First-principles data

DFT-PBEsol predicts that ordered CdS0.4Se0.4Te0.2 in I-4m2, #119 (+1.5% isotropic strain within the (100) plane) has an energy relative to the unstrained structure of 2.767 meV per atom and an average in-plane stress (tensile positive) of 1.195 GPa.